First-principles data

Mn$_{2}$AlSi [I4mm] / HSE06 / lowest zone-center optical phonon frequency (negative if imaginary): 181.9 1/cm
Ta3Al2 [P4/mbm] / optB88-vdW / average DOS within approximately ±0.2 eV of the Fermi level: 0.327 states/eV per atom
Ge$_{3}$Si$_{2}$ [Imm2] / PBEsol / calculated band gap E$_{g}$: 0.28 eV [expt.: Si0.4Ge0.6 (alloy, amorphous): optical gap 1.53 eV (film, hydrogenated (about 10 at.% H), E04 gap (absorption 10^4 cm-1), photothermal deflection spectroscopy)]
SrAl$_{2}$Si$_{2}$O$_{8}$ [P-3] / PET-OMAD-S (machine-learned potential) / average lattice thermal conductivity at 300 K: 5.474 W/(m K) / lattice contribution to the thermal conductivity normal to the c axis at 300 K: 6.288 W/(m K) / κ$_{L}$ along the c axis at 300 K: 3.846 W/(m K) / lattice thermal conductivity (κ$_{xx}$ + κ$_{yy}$ + κ$_{zz}$)/3 at 300 K with one isotope per element: 5.489 W/(m K)
In$_{4}$SnGeS$_{2}$ [I-4] / PBEsol / G$_{H}$: 18.11 GPa / polycrystalline Young's modulus (Hill): 48.02 GPa / highest phonon frequency at q = 0 for the cell used in the calculation: 233.0 1/cm / energy of mixing ΔE$_{mix}$ (reference states: In$_{2}$SnS and In$_{2}$GeS, both in space group I-42d): 6.079 meV/atom / ν$_{H}$: 0.326 / polycrystalline longitudinal elastic wave velocity v$_{l}$: 3.700 km/s
HgGePAs [I212121] / r2SCAN / density: 6.600 g/cm3 / nearest-neighbor distance averaged over all atoms: 2.430 Å / unit-cell edge length a: 5.811 Å / b: 5.874 Å / c lattice constant: 11.18 Å / average Hg-site bond length (4 nearest neighbors): 2.598 Å
PbSn$_{4}$S$_{5}$ [R-3m] / HSE06 / calculated band gap E$_{g}$: 0.00 eV
Zr$_{3}$SiO$_{8}$ [I-42m] / PBEsol (remark: without LO-TO splitting) / highest optical phonon frequency at Γ: 826 1/cm